Computed values

- B at the Σ9 symmetric tilt GB in bcc W with boundary plane (221) and tilt axis [1-10], replacing W, 1.11 solute atoms per nm²: DFT (r2SCAN) shortest B-W distance 2.26 Å, Bader charge of the B solute -1.02 e, expansion normal to the boundary, relative to the clean one -0.10 Å